DD-PBE0 on HSE06 geometries gives a defect pair of C substituting for O and Ge substituting for Al in α-aluminium oxide (R-3c, rhombohedral) (charge 0, spin 1/2, about C1 symmetry, nucleus: O with 4 Al at 1.86 to 1.99 Å, 2.74 Å from the atom with the most spin, mean of 2 alike) a ¹⁷O A<sub>iso</sub> of -27.1 MHz, an anisotropic ¹⁷O hyperfine coupling constant b (A∥ = a + 2b) of -5.93 MHz, an e²qQ/h for ¹⁷O of 2.33 MHz and a N↑ − N↓ in the atom's Voronoi cell of 0.039 electrons.